Simulation summary

r²SCAN gives a (0001)-oriented TmTaB4 surface (P6/mmm, #191) a vacuum work function of 3.46 eV.
r²SCAN gives a (411)-oriented Zr3P surface (P42/n, #86) a vacuum work function of 3.72 eV.
r²SCAN gives a (131)-oriented LaAg4Si2 surface (Cmmm, #65) a vacuum work function of 4.07 eV.
r²SCAN predicts that a (2-1-11)-oriented V6C2N surface (P-31m, #162) has a vacuum work function of 4.59 eV.
r²SCAN gives a (10-2)-oriented NiPt3Si4 surface (P21/m, #11) (no spin) a vacuum work function of 4.98 eV.
r²SCAN gives the (100) surface of Zr2S (Pnnm) a vacuum work function of 3.97 eV.
r²SCAN gives a (101)-oriented La2Pd2Al surface (C2/c, #15) a vacuum work function of 3.18 eV.
r²SCAN gives the (11-20) surface of Sc6O (P-31m) a vacuum work function of 3.48 eV.
r²SCAN predicts that a (0001)-oriented Ta2BS surface (P63/mmc, #194) has a vacuum work function of 5.11 eV.
r²SCAN predicts that a (001)-oriented YCu4Zn8 surface (I4/mmm, #139) has a vacuum work function of 3.88 eV.
r²SCAN gives a (110)-oriented BaIn2Al2 surface (I4/mmm, #139) a vacuum work function of 3.51 eV.
r2SCAN+rVV10 gives the (30-32) surface of Mg6GaGe2 (P-62m) a vacuum work function of 3.81 eV.